According to r2SCAN on r2SCAN+rVV10 geometries, intact adsorbed BF3 on amorphous InGaZnO$_{4}$ bearing 6.9 OH groups per square nanometer (adsorbed at a surface density of 0.86 × 10¹⁴ per cm²) (remark: one small patch, and a learned potential made the glass; the surface is metastable, as it has a lower form; partly dissociated, with a bond stretched by over 18%; a bond of the surface opens) has a vacuum-level shift upon adsorption (vs. the adsorbate-free surface) of 0.86 eV.
At the rev-vdW-DF2//r2SCAN+rVV10 level, the reaction [C2H3O2]* + Mo(PhEt)2 → [C2H3O2]Mo(PhEt)* + PhEt (Mo(PhEt)2 = bis(ethylbenzene)molybdenum) at a full inhibitor layer of acetic acid (bound by AcOH + NH2* → C2H3O2* + NH3; 4.3 per nm²), less one molecule per cell, on a-Si$_{3}$N$_{4}$ surface bearing 4.3 NH$_{2}$ groups and 4.3 NH groups per nm² (A = 1.16 nm² per cell) (remark: not checked against measurements; from a constrained structure, not a true saddle; its edge-sharing tetrahedra may be unusually reactive; one patch of a glass that a learned potential made; the constraint may raise the top; the slab has a lower form) shows a saddle-point energy relative to the isolated reactants of 0.99 eV and a barrier height measured from the adsorbed state of 1.89 eV.
According to RPBE, Sc at the Σ5 (210)[001] symmetric tilt grain boundary in fcc Ir (solute coverage 1.21 atoms/nm²) (remark: the same calculation in r2SCAN missed its lab check) has an E$_{seg}$ at the most stable site (reference: most stable site in bulk Ir, negative = bound) of -0.80 eV.
According to transition-state theory on optB88-vdW//r2SCAN+rVV10, the reaction AlMe2(OiPr) → AlMe(OiPr)* + Me* (AlMe2(OiPr) = isopropoxodimethylaluminium) at a full inhibitor layer of acetylacetone (enol) (bound by Hacac → C5H7O2* + ½ H2; 2.5 per nm²), less one molecule per cell, on Ru(0001) (clean surface) (in-plane cell area 1.57 nm², pressure of the gas 10 Pa) (remark: not checked against measurements; with estimated vibrations) has an Arrhenius parameter E$_{a}$ for the rate constant from the adsorbed state at 250 °C of 0.26 eV, a decadic logarithm of the rate coefficient in s⁻¹ for reaction out of the adsorbed state at 250 °C of 10.6 and a log10 γ (γ = reaction probability per collision) at 250 °C of 0.0.
At the DFT (PBEsol) level, the ⟨a⟩-type edge dislocation on the prismatic plane of Hf (hafnium) (P6$_{3}$/mmc, #194) (1/3⟨11-20⟩(1$\bar{1}$00) slip system, dislocation line along [0001], dipole supercell with cores 24 Å apart) (remark: not checked against measurements) shows a total dislocation energy per unit length, core plus elastic of 0.890 eV/Å, a prelogarithmic factor Kb²/4π of 0.364 eV/Å and a volume change per unit length of dislocation of 2.4 Å³/Å.
According to transition-state theory on ωB97M-V//r2SCAN+rVV10 with a CCSD(T) cluster correction, the etch step (*Si)2(*SiH)Si(OH) + H2O(g) + H2O(g) → (*Si)2Si(OH)2 + *SiH2 + H2O(g) (H2O breaking the Si-Si dimer bond, with a second H2O as the proton's relay) on Si(100) 2×1 with both atoms of every dimer bearing one H (surface area of 1.18 nm² per cell) (remark: r2SCAN+rVV10 missed its lab check on barriers) has a log10 of the unimolecular rate constant in s⁻¹ at 25 °C, adsorbed state to transition state of -11.9, a log10 of the unimolecular rate constant in s⁻¹ at 250 °C, adsorbed state to transition state of -2.0 and a log10 of the unimolecular rate constant in s⁻¹ at 600 °C, adsorbed state to transition state of 3.2.
At the r2SCAN on r2SCAN+rVV10 geometries level, a surface N atom (bonded to H and Al, and to Hf of the adsorbate; accepting an H bond from N; level with the adsorbate-free surface's top heavy atom) beside the adsorbed product of the step N-H* + Hf(NEtMe)4 → N-Hf(NEtMe)3* + HNEtMe on NH$_{2}$/H-terminated AlN(10$\bar{1}$0) (one NH$_{2}$ on each top-layer Al, one H on each top-layer N) (adsorbed at a surface density of 1.08 × 10¹⁴ per cm²) (remark: the product may have lower forms) shows a Bader atomic charge q(N) in the electronic ground state of -1.75 e and a q$_{Bader}$(N) with the core hole (hole charge included) of -1.43 e.
According to r2SCAN+rVV10, a vacuum-separated HfO$_{2}$ (110) slab containing 2 cation planes and constructed from the tetragonal structure (space group P42/nmc) ((a, b, c) = (3.6, 3.6, 5.2) Å for indexing, 2:1 F-for-O exchange on both faces, 2 O replaced per face per 26 Å² cell) (remark: not checked against measurements; the film left that phase as it relaxed, and what it became depends on the search) has an excess normal force per unit width per face along the 5.04 Å cell edge (positive in tension) of -0.72 N/m, an excess stress per surface transverse to the 5.04 Å cell edge (positive values tensile) of -2.49 N/m and an abs. excess shear stress (per face, along the 5.04 Å cell axis) of 0.00 N/m.